Computed values

LDA gives TaTiW4 (space group Cmmm, #65) (remark: doubtful: it includes the strain energy of another functional's geometry) a formation energy per atom of -0.09 eV/atom. PBEsol gives the neutral zinc vacancy (V_Zn) (5-fold site) in AlPd4Sr2Zn3 (space group P-4m2, #115) (30-atom cell, from the pure elements) an energy of formation of 1.35 eV. PBEsol gives Br6Li2RbSb (space group R-3, #148) an average electron effective mass of 0.72 m_e. r2SCAN+D3(BJ) gives Sn substituting for Ga (site 2 of 3) in InGa5Sb6 (space group P2) (1 in 10) (remark: doubtful) a substitutional energy of 0.98 eV. PBEsol predicts that a (010) film of Hf5TaC6 (about 15 Å thick ({110} on the underlying cubic axes), with Si for the outermost C) has a theoretical band gap E_g of 0.00 eV. HISS gives a (11-20)-oriented AuBi6Pd surface (space group R-3, #148) (3.5 Å film) a theoretical band gap E_g of 0.00 eV. PBEsol gives a (010)-oriented Ga2Ir3La3 surface (space group Cmcm, #63) (11.8 Å film) a surface energy of 0.98 J m⁻². HISS predicts that a (010)-oriented Al4AuBa2Pt surface (space group Amm2, #38) (10.7 Å film) (remark: doubtful: it includes the strain energy of another functional's geometry) has a surface energy of 1.09 J m⁻². AM05 predicts that Ni substituting for Ti in NiAs-type TiSe (space group P63/mmc) (1 in 18) has a D(E) averaged from about 0.4 eV below to about 0.4 eV above E_F of 0.777 states/eV per atom. HSE06 gives a (100)-oriented Br5Cs2Ni surface (space group I4mm, #107) (18.8 Å film) an ionization potential of 6.79 eV. PBEsol gives Sb substituting for Sn in SnGeSi3 (space group R-3m) (1 in 6) (remark: doubtful: it relaxed to a cell whose proportions differ from the given one's by over 8%) a D(E) averaged from about 0.4 eV below to about 0.4 eV above E_F of 0.189 states/eV per atom. r2SCAN+rVV10 predicts that a (11-20)-oriented MgTi5 surface (space group P-6m2, #187) (8.8 Å film) (remark: doubtful: it includes the strain energy of another functional's geometry) has a surface energy of 1.94 J m⁻². PBEsol+D3(BJ) predicts that the (110) surface of BSi2As (space group I-42d) (5.4 Å film) has an electron work function of 4.47 eV. HSE06 predicts that a (100)-oriented GaRh2V surface (space group I4/mmm, #139) (3.9 Å film) has a magnetization M of 0.42 μB/atom. PBEsol predicts that BiCLa3 (space group Pm-3m, #221) has a Poisson's ratio (Voigt–Reuss–Hill average) of 0.249, a longitudinal wave speed c_L in a polycrystal of 3.923 km/s, a polycrystalline transverse sound velocity of 2.267 km/s and a θ_D from the mean sound velocity of 248.7 K. PBEsol predicts that a copper-on-molybdenum substitution (Cu_Mo) in rhombohedral molybdenum diboride (1 in 8) has a D(E) averaged from about 0.4 eV below to about 0.4 eV above E_F of 0.300 states/eV per atom.